Formula & System & Method & Minimum H-Cu distance [Å] & net atomic charge of the H solute from Bader analysis [e] & Δδ_n (normal expansion, relative to clean GB) [Å] \\
\hline
H at the Σ13 (320)[001] symmetric tilt grain boundary in fcc Cu & interstitial, 1.45 solute atoms per nm² & r2SCAN & 1.84 & -0.29 & 0.03 \\